Crystal & Space group & Method & Remark & Enthalpy of formation [eV per atom] \\
\hline
ordered In0.5Al0.5P0.5Sb0.5 & P3m1 & SCAN+rVV10 & - & -0.2 \\
ScGa2Al2 & I4/mmm & WC & doubtful: it includes the strain energy of another functional's geometry & -0.3 \\
HfZrVN2 & Cm & GGA-PBEsol & - & -1.5 \\
Mg3GeO & Pm-3m & AM05 & doubtful: it includes the strain energy of another functional's geometry & -1.1 \\
AlGaSe3 & Pmm2 & DFT-LDA & doubtful: it includes the strain energy of another functional's geometry & -0.7 \\
Nb2Fe2In & P4/mbm & BEEF-vdW & - & 0.0 \\
LaFe2Ge & P63/mmc & PET-OMat-S (machine-learned potential) & - & -0.3 \\
CrAg5 & Cmmm & DFT-LDA & doubtful: it includes the strain energy of another functional's geometry & 0.3 \\